GGA-PBE predicts that diopside (calcium magnesium metasilicate) (C2/c) has a ρ_calc of 3.15 g/cc, a formation energy with respect to competing phases of -6 meV atom⁻¹ and a cohesive energy of 6.04 eV/atom. Measurements on it find a density of 3.3 g/cm³ (diopside, specific gravity). r²SCAN predicts that BiPdCa (Pnma) has an E_f of -0.8 eV/atom. r²SCAN predicts that GdGa (Cmcm) has a bulk modulus B of 67 GPa. r²SCAN+U predicts that nickel orthotitanate (Cmmm) has a volume of 11 Å3/atom. r²SCAN with independent particles and HSE06's gap, where absorption reaches 1 per μm gives MoKRb2F6 (Fm-3m) (gap: HSE06, wavelength: 589, thickness: 500) (remark: by direct transitions alone, 3.35 eV above the indirect gap) a threshold energy hν for an absorption coefficient of 1 per micron of 7.11 eV. r²SCAN gives strontium sulfate (F-43m) an E_f of -2.2 eV/atom. Measurements on SrSO4 (celestite, Pnma) find a formation enthalpy of -345.3 kcal/mol (298 K). r²SCAN predicts that MoNbRa2O6 (Fm-3m) has an E_f of -2.8 eV/atom. r²SCAN gives SnPt2La2 (Cmcm) a magnetic moment of 0.0 μB per atom.